Calculated properties

HfSi₂C₃ (P3m1, no. 156) was studied in LDA, where its calculated electronic band gap equals 0.89 eV.

MgCaSe2 (R3m) was studied in HSE06, where its calculated electronic band gap equals 3.44 eV.

Ag₃SbS₂Te₂ (C2, no. 5) was studied in r²SCAN, where its calculated electronic band gap equals 0.26 eV.

Sr₂Ca₄TeSe₅ (C2, no. 5) was studied in optB86b-vdW, where its calculated electronic band gap equals 1.92 eV.